Ga4Pt2Pd2La3 (Immm) by optB88-vdW => electronic density of states near the Fermi level (within about 0.4 eV) 0.681 states/eV per atom
AgRu5Y6 (Immm) by PET-MAD-S 1.6 (machine-learned potential) => ΔH_f -0.4 eV/atom
TaAu5 (P-62m) by optB88-vdW (remark: doubtful: it includes the strain energy of another functional's geometry) => ΔH_f 0.0 eV/atom
Ti2Mo2Rh (I4/mmm), (110) surface, 8.8 Å film by vdW-DF => workfunction 3.9 eV
VNiO4 (C2/c), (110) surface, film 13.6 angstroms in thickness by r²SCAN => mean nearest-neighbour (NN) spacing 1.732 Å, extent of the slab's atomic coordinates along the surface normal 11.17 Å, minimum nearest-neighbour distance 1.629 Å
Fe6SiGe2 (P-62m), (10-10) surface, 16.7 Å film by HSE (remark: doubtful: it includes the strain energy of another functional's geometry) => specific surface energy 1.2 J/m^2
Mo3MnV4 (Im-3m) by RPA@r2SCAN => formation energy referenced to the Pm-3m phases of VMo and VMn 32.20 meV atom⁻¹
AlNi2Mg (P4/mmm), (110) surface, film 4.1 angstroms in thickness by HSE => calculated E_g 0.0 eV